DFT-r2SCAN gives the (001) Sn₃FeMn₂ surface (#65) an adsorption energy of whole CO2 in r2SCAN of -0.09 eV.
DFT-r2SCAN predicts that the (010) Sn₂CuAs₃ surface (#9) has an adsorption energy of whole CO2 in r2SCAN of -0.16 eV.
DFT-r2SCAN predicts that the (112̄0) Chevrel phase Mo₆ErS₈ surface has an adsorption energy of whole CO2 in r2SCAN of -0.42 eV.
DFT-r2SCAN gives the (022̄1) Ni₉Mg₂Ca surface (#166) an adsorption energy of whole CO2 in r2SCAN of -2.01 eV.
DFT-r2SCAN predicts that the (101) tetragonal WSi₂ surface has an adsorption energy of whole CO2 in r2SCAN of -0.54 eV.
DFT-r2SCAN predicts that the (111) Sn₂₃Fe₆ surface (#225) has an adsorption energy of whole CO2 in r2SCAN of -0.08 eV.
DFT-r2SCAN predicts that the (100) delta-Ni₂Si surface has an adsorption energy of whole CO2 in r2SCAN of -0.45 eV.
DFT-r2SCAN gives the (101) surface of Cu2GeTeSe2 (Imm2) an adsorption energy of whole CO2 in r2SCAN of -0.12 eV.
DFT-r2SCAN gives the (013) Bi₅SnPt₃ surface (#10) an adsorption energy of whole CO2 in r2SCAN of -0.11 eV.
DFT-r2SCAN predicts that the (0001) Cu₂MgBa₂ surface (#166) has an adsorption energy of whole CO2 in r2SCAN of -2.55 eV.
DFT-r2SCAN gives the (11-20) surface of TiVO3 (R3c) an adsorption energy of whole CO2 in r2SCAN of -0.91 eV.
DFT-r2SCAN predicts that the (010) Sn₂RuMg surface (#63) has an adsorption energy of whole CO2 in r2SCAN of -1.08 eV.
DFT-r2SCAN gives the (201̄) CuNiCe surface (#12) an adsorption energy of whole CO2 in r2SCAN of -2.51 eV.
DFT-r2SCAN predicts that the (10-11) surface of Mo3S3Cl (R-3) has an adsorption energy of whole CO2 in r2SCAN of -0.40 eV.
DFT-r2SCAN gives the (010) Pb₃TlSe₄ surface (#65) an adsorption energy of whole CO2 in r2SCAN of -0.15 eV.
DFT-r2SCAN gives the (001) NiCaN surface (#131) an adsorption energy of whole CO2 in r2SCAN of -1.69 eV.
DFT-r2SCAN gives the (001) SnPbCu₆ surface (#25) an adsorption energy of whole CO2 in r2SCAN of -0.11 eV.
DFT-r2SCAN gives the (112) monoclinic Sn₅Cu₆ surface an adsorption energy of whole CO2 in r2SCAN of -0.09 eV.